First-principles data

According to r2SCAN, CdHgSTe [P4/mmm, no. 123] (at p = 1.5 GPa) has a volume of 24.1 Å³ per atom. At the LDA level, ordered SnS0.75Se0.25 [Cmmm, no. 65] ((001)-plane biaxial strain: +1.5%) shows a volume of 24.2 Å³ per atom. At the SevenNet-0 (machine-learned potential) level, ScSn2TaO6 [Pmm2, no. 25] shows a volume of 14.2 Å³ per atom. As measured, Pt (Fm-3m) has a C44 of 76.5 GPa (fcc). At the PBE level, Pt [Fm-3m, no. 225] shows an elastic constant C44 of 66.58 GPa. According to rev-vdW-DF2, GeBiSbSe4 [Cm, no. 8] has a volume of 26.7 Å³ per atom. At the r2SCAN level, Ba2FeTaO6 [P4/mmm, no. 123] (ε_[110] = -4.5%, uniaxial) (remark: not the ground state) shows a density of states within about 0.2 eV of the Fermi level of 0.151 states/eV per atom, a spin polarisation near the Fermi level of -68.35 %, a largest spin moment on one atom of 3.914 μB, an energy relative to the unstrained cell of 24.48 meV/atom and a uniaxial stress, positive in tension of -12.48 GPa. At the r2SCAN level, BaMn6CoO12 [R-3, no. 148] shows a largest spin moment on one atom of 3.840 μB. At the LDA level, MnPBr [Pca21, no. 29] (in the ferromagnetic phase) shows a magnetic moment of 0.93 μB per atom. According to PBEsol, Cs2PbSnCl6 [P4/m, no. 83] has a lattice constant a of 7.731 Å, a lattice constant c of 5.622 Å, a density of 3.976 g/cm³, a mean distance to the nearest neighbour of 2.933 Å, a shortest distance from Cl to its first shell of neighbours of 2.769 Å and a longest distance from Cl to its first shell of neighbours of 2.831 Å. According to PBE, Pb2HfTiO6 [I4/m, no. 87] ((001)-plane biaxial strain: -0.75%) has a lattice constant a of 5.671 Å, a lattice constant c of 8.220 Å, a density of 9.257 g/cm³, a mean distance to the nearest neighbour of 2.129 Å, a shortest distance from Ti to its first shell of neighbours of 1.972 Å and a longest distance from Ti to its first shell of neighbours of 2.006 Å. At the PBE level, ordered CdS0.75Se0.25 [P-43m, no. 215] (ε_[110] = +1%, uniaxial) shows a density of 4.792 g/cm³, a mean distance to the nearest neighbour of 2.589 Å, a shortest distance from Cd to its first shell of neighbours of 2.579 Å, a longest distance from Cd to its first shell of neighbours of 2.663 Å and a mean transverse strain of -0.351 %. According to r²SCAN+D3(BJ), ZrS3 [P21/m, no. 11] ((001)-plane biaxial strain: -1%) has a volume of 20.5 Å³ per atom.